DFT-LDA gives hexagonal Os2B3 (space group #194) (remark: doubtful: it includes the strain energy of another functional's geometry) a formation energy per atom of -0.25 eV/atom. GGA-PBEsol predicts that the (010) surface of Ba2AgCu (space group P21/m) (4.6 Å film) (remark: doubtful) has a DOS near EF (about ±0.2 eV) of 0.435 states/eV per atom.